DFT results

Task: estimate the DFT (r2SCAN) result for Ti2CrB2 (space group P4/mbm, tetragonal).
Answer: bulk modulus K 209 GPa

Task: estimate the r2SCAN+rVV10 result for HgCdAsBr (space group Pmma).
Answer: bulk modulus K 27 GPa